First-principles data

| Compound | Space group | Theory | Mixing enthalpy with respect to Cmc21 SiS and Cmc21 GeS [meV/atom] |
|---|---|---|---|
| Si3GeS4 | Cm | rVV10 | 5.055 |
| SiGeS₂ | No. 8 | rVV10 | 19.17 |